Within RPBE on rescaled r²SCAN geometries, a free-standing 1.11 nm thick (001) film of NiSi (Pnma) (16-atomic-layer slab, Si-terminated on both sides, unrelaxed spacing of 0.59 Å to the subsurface Ni layer, ordered O adlayer of 5.9 atoms/nm² on the top surface) is found to have a DOS at EF per conductor atom of 0.362 states/(eV atom).

the product complex of the gas-phase reaction Mo(N(CH3)2)4 + SiH(NH2)3 → MoH(N(CH3)2)3 + Si(NH2)3(N(CH3)2) (singlet; second reactant: a molecular model of a hydride on nitride; surface modeled: silicon nitride) was studied in PBE0-D3(BJ)//ωB97X-D3(BJ) (remark: not checked against measurements), where its relative enthalpy at 298 K (vs. separated reactants) equals -22.5 kJ/mol.

the reaction C2H2* → 2 CH* on Ru/Si-terminated CsCl-type RuSi(110) precovered with 14.4 Si per nm² (0.97 nm² cell) was studied in harmonic transition-state theory on optB88-vdW//rev-vdW-DF2 (remark: the same calculation in rev-vdW-DF2 missed its lab check on clean surfaces' barriers; the surface itself rearranges; an adsorbed state may be short-lived; the barrier may be too high, as the path starts above the reactants' lowest state), where its log10 of the forward rate constant in s⁻¹ at 200 °C equals -7.4, its log10 of the forward rate constant in s⁻¹ at 300 °C equals -3.7, its log10 of the forward rate constant in s⁻¹ at 400 °C equals -1.1 and its log₁₀(k_−1/s⁻¹), reverse step, per site with θ = 1 for each reacting adsorbate, T = 300 °C equals -15.4.

The reaction Ni* + F* + HI(g) → NiI* + HF(g) at a top Ni atom (originally bonded to 5 F) on NiF2(110) slab (periodic surface cell, 1.20 nm² in area) was studied in r²SCAN+rVV10 (remark: not checked against measurements), where its reaction energy for uptake of the ligand equals -0.42 eV.

An O atom (of a hydroxyl; neighbours In at 2.14 Å (which has 5 O), In at 2.27 Å (6 O), In at 2.42 Å (6 O); H at 1.015 Å; 1.02 Å from the defect) at interstitial H (charge +1; as a hydroxyl; nearest metals In at 2.5 Å, In at 2.6 Å, In at 2.7 Å, In at 2.8 Å and In at 2.9 Å) in amorphous In2O3 was studied in HSE06 ΔSCF on r²SCAN geometries (remark: a learned potential made the glass; without the cell's charged background, about 0.2 eV higher per unit of positive charge), where its oxygen 1s core-level binding energy minus its mean value in the film without defects equals 1.70 eV.

Within PBEsol on HSE06 geometries, aluminum-site vanadium in alpha-Al2O3 (R-3c) (charge -1, spin 3/2, about C3 symmetry, nucleus: Al with 6 O at 1.80 to 2.00 Å, 3.23 Å from the atom with the most spin, mean of 3 alike) is found to have an aluminum-27 nuclear quadrupole coupling eQV_zz/h of -4.24 MHz and a spin-up minus spin-down electron count in the atom's Voronoi cell of 0.004 electrons.

Within GGA-PBEsol, randomly placed Zn atoms on Al sites in Al3Sc (Pm-3m) (2.9 per 100 lattice sites, or 4% of the Al sites) is found to have a ρ of 3.21 g cm⁻³ and a relative volume difference from the pristine crystal with the same number of sites (uncertain by 0.5 percentage points or more) of -0.4 %.

CN adsorbed on (110)-oriented, Al/Co-terminated CoAl after prior adsorption of 6.6 Al(CH3) per nm² (slab area 0.91 × 10⁻¹⁴ cm² per cell) was studied in RPBE//rev-vdW-DF2 (remark: the same calculation in rev-vdW-DF2 missed its lab check on clean surfaces; the program warned about an electronic state), where its formation energy w.r.t. CH4(g) + NH3(g) + H2(g) equals 3.18 eV and its E_ads − E_ads(clean surface), positive if weaker equals 0.95 eV.

A nearest-neighbor Sc_Hf–v_O pair in ZrHfO4 (Pc) (O site, CN = 2 Hf + 1 Zr, ⟨d⟩ = 2.11 Å, M = 1 μB (q = +2) and 0 μB (q = +1)) was studied in r²SCAN (remark: one charge would lose its carrier to a band), where its configuration coordinate displacement ΔQ for the +2/+1 transition equals 2.38 amu^½ Å and its largest single-atom relaxation between charge states +2 and +1 equals 0.14 Å.

Within DD-r²SCAN, the Pd_Al defect in AlN (net magnetization 1 μB (q = -2), 0 μB (q = -3)) (remark: such values missed their lab check) is found to have a vertical PL energy, conduction band electron captured by the defect at q = -2 of 0.70 eV, a vertical photoionisation energy for electron release from charge state -3 of 2.52 eV, a vertical emission energy for radiative capture of a hole by the defect in charge state -3 of 4.12 eV and a vertical optical ionization energy, hole to the valence band, initial charge state -2 of 5.94 eV.

Within LAK on r²SCAN geometries, an O atom (bonded to 3 Ga at 1.85 to 1.92 Å) in non-crystalline In-Ga oxide of metal composition In:Ga = 1:2 (melt-quench model no. 4, without defects) (remark: such values missed their lab check; a learned potential made the glass) is found to have a ¹⁷O quadrupole coupling constant (C_Q) of 6.27 MHz.

Within optB88-vdW//rev-vdW-DF2, adsorbed RhCl(CO) on RhAl(110) (mixed Al/Rh termination, Cl precoverage 4.0 nm⁻²) (slab area 1.01 × 10⁻¹⁴ cm² per cell) (remark: the same calculation in rev-vdW-DF2 missed its lab check on clean surfaces; the layer rearranges into a higher form than its reference, and a lower one may exist) is found to have an E_form (ref. Rh(s), CH4(g), H2O(g), HCl(g), H2(g)) of 0.14 eV and an E_ads − E_ads(clean surface), positive if weaker of 0.16 eV.

The Pb_Mg defect in ZnMgSe2 (P-4m2) (ordered structure, atoms exchanged with the bulk elements) was studied in HSE (remark: not checked against measurements), where its E_form (EF at midgap) equals 2.91 eV, its stable charge state q at midgap EF equals 0.00 e, its defect formation energy at the valence band maximum (q = +2) equals 0.97 eV, its defect formation energy at the valence band maximum (q = +1) equals 1.68 eV and its defect formation energy at the valence band maximum (q = 0) equals 2.91 eV.

Within harmonic transition-state theory on RPBE//rev-vdW-DF2, the reaction Pt(CH2CHCH2)2* → Pt(CH2CHCH2)(CH2CHCH)* + H* on Si-terminated PtSi(011) (axes b < a < c) precovered with 5.7 Cl per nm² (1.58 nm² cell) (remark: the layer rearranges into a higher form than its reference, and a lower one may exist; the barrier may be too low, as DFT didn't follow the whole path; may be too fast, as any rise to the separated fragments isn't counted; the reactant is unbound in this method, so this means little) is found to have a log10 of the forward rate constant in s⁻¹ at 200 °C of 5.0, a log10 of the forward rate constant in s⁻¹ at 300 °C of 6.3 and a log10 of the forward rate constant in s⁻¹ at 400 °C of 7.3.

Within DLPNO-CCSD(T)/CBS//B3LYP-D4 plus ωB97M-V/SMD solvation, Si–Si scission by aqueous NH4⁺/HF2⁻ in SiH2(OH)-SiH3 (Si cluster model) (associative reaction path, 1 M etchant as a preformed complex, 3 added explicit waters) (remark: this method missed its lab check) is found to have a reactant-complex free energy at 25 °C, referenced to the free reactants of 27.9 kJ/mol, a free energy of intermediate 1 (adduct) at 25 °C with respect to the separated reactants of 22.3 kJ/mol, a free energy of the second transition state (formation of the Si–F bond) relative to the isolated reactants at 25 °C of 71.2 kJ/mol, a Gibbs free energy of the second intermediate (adduct) relative to the separated reactants at 25 °C of 48.0 kJ/mol, a Gibbs energy of the third transition state relative to the separated reactants, Si-Si breaks, 25 °C of 80.1 kJ/mol and a Gibbs free energy of intermediate 3 (bond cleaved, new group on the central atom) relative to the separated reactants at 25 °C of 49.1 kJ/mol.

Within optB88-vdW//rev-vdW-DF2, the reaction (CH3)2NNH2* → N(CH3)2* + NH2* on Ir(111) precovered with 1.9 (MeCp) per nm² (slab area 1.61 × 10⁻¹⁴ cm² per cell) (remark: the same calculation in rev-vdW-DF2 missed its lab check on clean surfaces' barriers; any barrier to entering the layer is left out) is found to have an Ea,app (from the gas-phase reactant) of -1.14 eV.